Computed values

Calculations on diffusion of the interstitial O along the coincidence interface of NiAl(110) with O-terminated α-quartz SiO2(0001) (matched at 15:8 surface cells, rotated by 30°, SiO2 strained by 2.9% and 0.8%) with r2SCAN (remark: this method missed its lab check; an idealized interface; some host atoms leave their sites in the lowest form) yield a segregation energy relative to the same defect in bulk NiAl (negative = favourable) of -3.38 eV.
Calculations on an O atom (bonded to 1 In and 3 Zn at 1.93 to 2.23 Å) in amorphous In-Ga-Zn oxide (In:Ga:Zn = 2:1:2) (defect-free, quenched sample 7) with HSE06 on r2SCAN geometries (remark: such values missed their lab check; a learned potential made the glass) yield a NQCC C_Q for ¹⁷O of -1.77 MHz.
With PBEsol on HSE06 geometries, we obtain for the Ca_Hf–Ta_Hf pair in monoclinic HfO2 (space group P21/c, no. 14) (charge 0, spin 1/2, about C1 symmetry, nucleus: Hf with 7 O at 2.03 to 2.23 Å, 3.2 Å from the atom with the most spin) (remark: this charge is never the stable one) a spin density integrated over the atom's Voronoi cell of -0.003 electrons.
With HSE06 (partly with r2SCAN force constants) + T-matrix and Boltzmann transport, we obtain for Ir_Si in zincblende Ge0.5Si0.5 (space group F-43m, no. 216) (ordered model, charge +1, no free-carrier scattering, 1e20 defects/cm³) (remark: the same calculation in r2SCAN missed its lab check on dopants that give free carriers; from a small supercell, whose images affect the defect strongly; the real, disordered material conducts heat much less well) a mean inverse phonon lifetime at 0.5 THz from the defect mass difference alone of 0.052 ns⁻¹, a mean inverse phonon lifetime at 1 THz from the defect mass difference alone of 1.1 ns⁻¹, a mean inverse phonon lifetime at 1.5 THz from the defect mass difference alone of 12 ns⁻¹, a mean inverse phonon lifetime at 2 THz from the defect mass difference alone of 170 ns⁻¹, a mean inverse phonon lifetime at 3 THz from the defect mass difference alone of 56 ns⁻¹ and a mean inverse phonon lifetime at 4 THz from the defect mass difference alone of 38 ns⁻¹.
With PBEsol on r2SCAN geometries, we obtain for the recoil ejection of N from the surface of adsorbate-free VN(100) (kick along the outward normal to the N atom, which has 5 N-V bonds to the surface and lies 0.09 Å below the highest atom, 0.67 nm² cell at 0 K) (remark: not checked against measurements) a vertical dissociation energy for removing a neutral nitrogen atom at fixed geometry of 7.80 eV.
With r2SCAN on HSE06 geometries, we obtain for the Na_Zn–S_O pair in zincite (ZnO) (charge 0, spin 1/2, about C3v symmetry, nucleus: O with 3 Zn at 1.91 to 1.94 Å and 1 Na at 2.13 Å, 3.44 Å from the atom with the most spin, mean of 3 alike) (remark: this charge is never the stable one; in a test radical the isotropic part was over 25% off the all-electron value) a ¹⁷O A_iso of -7.03 MHz and a ¹⁷O anisotropic HFCC A_aniso (A∥ = A_iso + 2A_aniso) of -8.23 MHz.
Calculations on interstitial Pt in alpha-Al2O3 (space group R-3c) (net spin 0 μB at charge 0 and 1 μB at charge -1, in a metastable form at charge 0) with DD-r2SCAN (remark: one charge is never the lowest (negative U); such values missed their lab check) yield an optical ionization energy (vertical) for electron detrapping from charge -1 of 4.13 eV and a vertical luminescence energy for valence-band hole capture, initial defect charge -1 of 6.02 eV.
Calculations on an ordered monolayer of the thiol C6HF5S (R-SH → RS* + H*, R = pentafluorophenyl, H* on a surface anion) on bare AlN(10-10) (4.32 molecules per nm², 2 per cell) with rev-vdW-DF2 (remark: this kind of calculation missed its lab check; such changes were mostly too negative) yield a vacuum level shift ΔE_vac on coating, excluding band bending of 1.02 eV.
With HISS, we obtain for a Ga dangling bond (backed by three N) near the interface of HfO2 on GaN(0001) (0.7 Å into the GaN from interface 1, the Ga face, (0001), of GaN against HfO2, total charge 0, reaction: Ga• + H2O → Ga-OH + H) (remark: one path at one site in one model; the end was held apart, and is no minimum; the released atom ends up bonded, not free; a doubtful saddle; no saddle lies above both ends; the climb out of an intermediate well exceeds this barrier; more than one step, with one saddle converged; not checked against measurements) an activation energy for the reverse reaction, Ea,r of 0.00 eV.
Calculations on a Zn atom (bonded to 4 O; 3.78 Å from the defect) at interstitial H (charge -1; as H on metal; nearest metals Zn at 1.6 Å, Zn at 1.8 Å, Ga at 3.1 Å, Ga at 3.2 Å and Zn at 3.3 Å) in amorphous gallium-zinc oxide (1:1 Ga:Zn) with r2SCAN (remark: such values missed their lab check; a learned potential made the glass; usually not the lowest form at this charge) yield a C_Q(⁶⁷Zn) of -9.9 MHz and a η (EFG) of 0.73.
Calculations on Ru_Zr in monoclinic ZrO2 (space group P21/c, no. 14) (charge 0, spin 1, about C1 symmetry, nucleus: Zr with 7 O at 2.06 to 2.30 Å, 3.34 Å from the atom with the most spin) with r2SCAN on HSE06 geometries (remark: hardly checked against measurements for such a metal; the isotropic part is numerically unsure by about 3 MHz; the isotropic part lacks core polarization; in a test radical the isotropic part was over 25% off the all-electron value) yield a ⁹¹Zr isotropic hyperfine coupling constant of -7.00 MHz.
Calculations on the band of the umbrella of CH3 bonded to Si (2 modes per cell) at the reacting site after the step SiMe3* → SiMe2* + Me* (earlier: SiMe3(NMe2) dissociates at its bond to NMe2) on clean Ir(111) surface (1.0 nm² cell) with rev-vdW-DF2 (remark: not checked against measurements; the product may have lower forms) yield an infrared intensity I⊥ (per cell, field perpendicular to the surface plane) of 5.8 km/mol.